monoclinic ZrO$_2$, Mg substitutional on Zr complexed with a Cl substitutional on O, charge 0, spin 1/2, on the O site with 3 Zr at a mean 2.09 Å, about C1 symmetry, nucleus: Zr with 7 O at 2.05 to 2.33 Å, 2.15 Å from the atom with the most spin
functional: r2SCAN on HSE06 geometries
remark: this charge is never the stable one
C$_Q$(⁹¹Zr): 25.7 MHz
site spin magnetisation (Voronoi-cell integration): -0.011 electrons